Computed values

DFT (r2SCAN) run on Mg8Y3 (R-3m, rhombohedral) finished: R(450 nm) = 58 %, R(550 nm) = 60 %, R(633 nm) = 59 %, R(650 nm) = 59 %
DFT (r2SCAN) run on Mo2RuSe4 (P1, triclinic) finished: CBM effective mass = 3.10 m₀
r²SCAN shifted to the HSE06 gap run on Y2O2Te (Fddd, orthorhombic) finished: a-axis refractive index at 589 nm = 2.49, index of refraction for b-polarized light (589 nm) = 2.55, refractive index for 589 nm light polarised parallel to the c-axis = 2.70
r²SCAN+rVV10 run on CsBiHgCl6 (P312) finished: occupied Hg 5d band center relative to the valence band maximum = -5.01 eV, number of 3p electrons per chlorine atom in filled states = 5.6, occupied Cl 3p band center relative to the valence band maximum = -1.46 eV
r²SCAN shifted to the HSE06 gap run on Cs3Au2Br (P4/mmm) finished: ordinary refractive index at 589 nm = 2.44, refractive index for 589 nm light polarised parallel to the c-axis = 2.34
hybrid DFT (HSE06) run on C4H14O6P2Sn (P21/c, monoclinic) finished: calculated minimum direct band gap = 7.21 eV, calculated E_gap with SO coupling = 7.10 eV, calculated smallest direct gap including spin–orbit coupling (SOC) = 7.21 eV
hybrid DFT (HSE06) run on VCaCs2Br6 (R-3m, rhombohedral) finished: calculated energy band gap = 4.13 eV
DFT (r2SCAN) run on In4TiSc3 (P4/mmm, tetragonal) finished: bulk modulus B = 77 GPa
DFT (r2SCAN) run on Na2RbPO4 (I-42m, tetragonal) finished: effective mass of holes in the a–b plane = 5.6 m₀, hole mass parallel to the c-axis = 13 m₀
DFT (r2SCAN) run on Ir2MnTi3 (P4/mmm, tetragonal) finished: worst-axis ρ_0λ = 26.7 ×10⁻¹⁶ Ω m²
DFT (r2SCAN) run on Y3Cu7Al2 (R-3m) finished: worst-axis ρ_0λ = 17.0 ×10⁻¹⁶ Ω m²
hybrid DFT (HSE06) run on LiK2P (Cmcm, orthorhombic) finished: calculated energy band gap = 1.61 eV
DFT (r2SCAN) run on Cr6GaAl (Pm-3) finished: 400–700 nm absorption cross section per volume of a sphere in water in the small-particle limit = 10 μm²/μm³, 700–1350 nm absorption cross section per volume of a sphere in water in the small-particle limit = 4.6 μm²/μm³
DFT (r2SCAN) run on Pt2La3Si3 (Cmcm, orthorhombic) finished: bulk modulus B = 89 GPa
r²SCAN+U run on NiCu2AgCl6 (P-1, triclinic) finished: electric field gradient V_zz at Ni = 1.31 ×10²¹ V/m², asymmetry parameter of the electric field gradient at Ni = 0.22, size of the Ni NMR quadrupolar coupling C_Q = 5.12 MHz, frequency of the uppermost Ni NQR line = 2.58 MHz
r²SCAN+rVV10 run on In2Ca6NS (Fm-3m, cubic) finished: electric field gradient V_zz at S = 0.142 ×10²¹ V/m², asymmetry parameter of the electric field gradient at S = 0.00, size of the S NMR quadrupolar coupling C_Q = 0.238 MHz, frequency of the uppermost S NQR line = 0.119 MHz
DFT (r2SCAN) run on LiMgPdSn-type CoFeMnSi finished: interband ε_2 at 3 eV = 13, interband ε_2 at 5 eV = 7.1
DFT (r2SCAN) run on InCu7 (Fm-3m, cubic) finished: shear modulus G = 49.5 GPa, Young's modulus = 133 GPa, transverse contraction ratio = 0.34, density = 9.16 g/cc, hydrostatic bulk modulus = 142 GPa, universal anisotropy factor A_U = 1.8
r²SCAN + SOC run on C14H16N14Zn (C2/m, monoclinic) finished: r2SCAN E_g w/ SOC = 3.79 eV
r²SCAN+rVV10 run on AlGaMgTe4 (I-4, tetragonal) finished: shear modulus G = 17.4 GPa, Young's modulus = 44.1 GPa, transverse contraction ratio = 0.27, density = 4.68 g/cc, hydrostatic bulk modulus = 32.0 GPa, universal anisotropy factor A_U = 1.1
hybrid DFT (HSE06) run on NbTiI6 (C2/m, monoclinic) finished: calculated energy band gap = 0.99 eV
DFT (r2SCAN) run on TcNb2Ba4O12 (R3m, rhombohedral) finished: average partial charge on barium by Bader partitioning = 1.62 e, average partial charge on niobium by Bader partitioning = 2.78 e, average partial charge on technetium by Bader partitioning = 2.49 e, average partial charge on oxygen by Bader partitioning = -1.21 e
DFT (r2SCAN) run on TaLiO3 (R-3c, rhombohedral) finished: energy separation between the two highest valence bands = 0.00 eV
DFT (r2SCAN) run on Al3Ga4PdLa2 (P-4m2, tetragonal) finished: R(450 nm) = 57 %, R(550 nm) = 63 %, R(633 nm) = 66 %, R(650 nm) = 66 %